Calculated properties

* adsorbate-free Cu(111), Cl atom (bonded to 3 Cu of the surface) of the adsorbed product of the step HfCl4 → HfCl3* + Cl*, coverage 1.14 × 10¹⁴ cm⁻²: r²SCAN+rVV10 (remark: the product may have lower forms) shortest Cl–Cu_surf bond distance 2.35 angstrom, maximum bond length r_max(Cl–Cu_surf) 2.36 angstrom, z − z(top heavy atom of the adsorbate-free surface) 1.9 angstrom